Computed values

Crystal	Symmetry	Method	Result
Na2Sr2Hg	I4/mmm	DFT (r2SCAN)	volumetric mass density 3.64 g/cm3; decomposition energy (negative if stable) 0 meV per atom; energy of cohesion 1.49 eV/atom; density of states at the Fermi energy 0.52 per eV per atom
CsCl-type RuYb	-	DFT (r2SCAN)	volumetric mass density 12.32 g/cm3; decomposition energy (negative if stable) 140 meV per atom; energy of cohesion 4.20 eV/atom; density of states at the Fermi energy 1.53 per eV per atom
Cr2(CN2)3	R-3c	DFT (r2SCAN)	volumetric mass density 3.05 g/cm3; decomposition energy (negative if stable) 50 meV per atom; energy of cohesion 5.59 eV/atom
H2IrRh2	I4/mmm, #139	DFT (r2SCAN)	volumetric mass density 14.21 g/cm3; decomposition energy (negative if stable) 138 meV per atom; energy of cohesion 4.42 eV/atom; density of states at the Fermi energy 0.87 per eV per atom